B3LYP-D4/C-PCM run on intermediate 2 for Br2 oxidation of the Ga-Sb bond of Ga(OH)2(H2O)-SbH2 (GaSb cluster model) in aqueous solution, 3 further explicit waters, etchant at 1 mol/L, multistep oxidation; at this point: with the bond whole and no new group other than water on the metal after the oxidant has split finished: internuclear distance of the scissile Ga–Sb bond to the leaving group = 2.741 Å